Calculated properties

As5GaIn4 (Imm2) / vdW-DF2 / wavenumber of the lowest-lying optical phonon at the Brillouin zone centre (negative if imaginary): 42.22 1/cm
C4Ge7Sn (P3m1), -0.5% [11-20] uniaxial strain / PBEsol / wavenumber of the lowest-lying optical phonon at the Brillouin zone centre (negative if imaginary): 40.23 1/cm